First-principles data

Task: estimate the PW91 result for a (001) surface slab of SnAuCu (~13 Å thick ({001} of the parent tetragonal lattice), outermost Sn replaced by Pb) (remark: doubtful).
Answer: work function 4.11 eV

Q: What does DFT-PBE give for the (11-20) surface of Ti2CN in R-3m (6.1 Å film)?
A: The work function is 3.68 eV.

Q: What does DFT-PBEsol give for a (1 1 0)-oriented fcc Ni surface (t_film = 7.3 Å)?
A: The work function is 4.58 eV.
As measured, it has a work function of 5.04 eV (fcc, single crystal, (110) face, photoemission).

Task: estimate the DFT-PBE result for a (0 0 1)-oriented rock-salt TiN surface in No. 225 (t_film = 14.7 Å).
Answer: work function 2.69 eV
Experiment gives TiN (Fm-3m) a work function of 3.74 eV (approximate value).

Task: estimate the DFT (LDA) result for the (100) surface of rutile VO2 in P42/mnm (11.3 Å film).
Answer: work function 5.88 eV
Measurements on VO2 (P21/c) find a work function of 4.81 eV.

Task: estimate the DFT (LDA) result for a (112̄0) surface slab of NiPdCo (ca. 8 Å thick, outermost palladium exchanged for platinum).
Answer: work function 5.19 eV

Q: What does DFT-r2SCAN give for a (101̄0)-oriented alpha-Zr surface in No. 194 (t_film = 11.0 Å)?
A: The work function is 3.83 eV.
Measurements on Zr (P63/mmc) find a work function of 4 eV.

Q: What does DFT-PBE give for a (0 1 0)-oriented orthorhombic FeSb₂ surface in No. 58 (t_film = 9.8 Å)?
A: The work function is 4.67 eV.

Task: estimate the DFT-PBEsol result for a (0 0 1)-oriented orthorhombic CoMn₂O₃ surface in No. 71 (t_film = 4.5 Å).
Answer: work function 3.91 eV

Task: estimate the DFT-PBE result for the (100) surface of WMoSi4 in C2/m (15.6 Å film).
Answer: work function 4.53 eV

Q: What does DFT-PBEsol give for a (1 0 0)-oriented monoclinic Sn₆CuAu₅ surface in No. 12 (t_film = 6.6 Å)?
A: The work function is 4.55 eV.

Task: estimate the DFT-PBE result for a (0 1 0)-oriented orthorhombic PdPtGe₂ surface in No. 26 (t_film = 6.3 Å).
Answer: work function 4.85 eV